Simulation summary

An O atom (neighbours Zn at 2.06 Å (which has 4 O), In at 2.11 Å (5 O), In at 2.15 Å (5 O), In at 2.24 Å (6 O); 2.32 Å from the defect) at an O vacancy (charge +2; the missing O was bonded to 2 In, 1 Ga and 1 Zn; nearest metals In at 2.3 Å, In at 2.3 Å, Zn at 2.5 Å, Ga at 2.9 Å and Ga at 3.2 Å) in amorphous InGaZnO₄ (1 eV broadening applied, energy calibrant: measured ZnO peak) was studied in r2SCAN with a full core hole (remark: such values missed their lab check; a learned potential made the glass), where its leading-edge position of the O K-edge XAS at σ_abs = 0.25 Mb equals 531.94 eV, its intensity-weighted mean energy of the O K-edge absorption (528–548 eV) equals 538.11 eV, its position of the 1st of 2 absorption peaks at the O K edge equals 533.3 eV and its energy of the 2nd of 2 peaks in the O K-edge XANES equals 537.9 eV.